Simulation summary

r2SCAN gives BiZr3 (I-4, #82) a bulk modulus B0 of 101 GPa.
r2SCAN gives BiSc2Se (P6_3/mmc, #194) a bulk modulus B0 of 72 GPa.
r2SCAN predicts that AlLaCaO4 (I4mm, #107) has a bulk modulus B0 of 169 GPa.
r²SCAN+rVV10 gives LiGe2Te3 (Pnma, #62) a bulk modulus B0 of 28 GPa.
r2SCAN predicts that In3PS3 (Pmn2_1, #31) has a bulk modulus B0 of 29 GPa.
r2SCAN gives V3B4 (Immm, #71) a bulk modulus B0 of 292 GPa.
r2SCAN predicts that HoScO3 (Pnma) has a bulk modulus B0 of 182 GPa.
r2SCAN gives Nb6TlSe8 (P-3, #147) a bulk modulus B0 of 85 GPa.
Experimentally, HfO2 (PbCl2 type, Pnma) has a bulk modulus of 340 GPa. r2SCAN gives cubic HfO2 (Fm-3m) a bulk modulus B0 of 271 GPa.
r²SCAN+D4 predicts that YSb3Te6 (P21/m) has a bulk modulus B0 of 27 GPa.
In the lab, ZnMn2O4 (I41/amd) shows a bulk modulus of 197 GPa. r2SCAN predicts that tetragonal spinel zinc manganese oxide has a bulk modulus B0 of 157 GPa.
r²SCAN+U+rVV10 gives TaCrO5 (P4/n, #85) a bulk modulus B0 of 58 GPa.
r²SCAN+U gives CoCu2SiO5 (C2/c, #15) a bulk modulus B0 of 133 GPa.
r2SCAN predicts that TaThN3 (Pnma, #62) has a bulk modulus B0 of 258 GPa.
r2SCAN predicts that TlPd2Sc2 (Cmmm, #65) has a bulk modulus B0 of 90 GPa.
r²SCAN+rVV10 predicts that HgTmCsS3 (Cmcm, #63) has a bulk modulus B0 of 33 GPa.
r2SCAN predicts that Ni3Zr3Sb4 (I-43d, #220) has a bulk modulus B0 of 128 GPa.
r2SCAN gives Ga4NiTb (Cmcm, #63) a bulk modulus B0 of 99 GPa.
r2SCAN predicts that Ni2Co7 (Cmcm, #63) has a bulk modulus B0 of 222 GPa.
r2SCAN predicts that Ta3Mg5N8 (R-3m, #166) has a bulk modulus B0 of 212 GPa.
r2SCAN gives hafnium digermanide (Cmcm, #63) a bulk modulus B0 of 122 GPa.
r²SCAN+U+rVV10 gives ScCrBr6 (P-31c) a bulk modulus B0 of 17 GPa.
r2SCAN gives Zn3Y2 (Immm, #71) a bulk modulus B0 of 70 GPa.
r2SCAN gives MnMg2F6 (P4_2/mnm, #136) a bulk modulus B0 of 102 GPa.
r2SCAN predicts that Ni9SiSb2 (P-3m1, #164) has a bulk modulus B0 of 202 GPa.
r²SCAN+rVV10 gives AgZnCl3 (C2/c) a bulk modulus B0 of 33 GPa.
r2SCAN predicts that BaHfB2O6 (R-3, #148) has a bulk modulus B0 of 100 GPa.
r²SCAN+rVV10 predicts that BiSb3S6 (P2_1/m, #11) has a bulk modulus B0 of 32 GPa.
r2SCAN gives Nb3ZnSe6 (P6_322, #182) a bulk modulus B0 of 70 GPa.
r²SCAN+rVV10 gives magnesium scandium sulfide (Fd-3m, #227) a bulk modulus B0 of 78 GPa.
r2SCAN gives V3AlC2 (P63/mmc) a bulk modulus B0 of 211 GPa.
r2SCAN gives BiLa3O6 (P2_1/c, #14) a bulk modulus B0 of 51 GPa.